DFT-PBEsol gives CdMnSe2 in Pm, #6 (+3% (100) biaxial strain) an electron band mass of 0.14 m₀.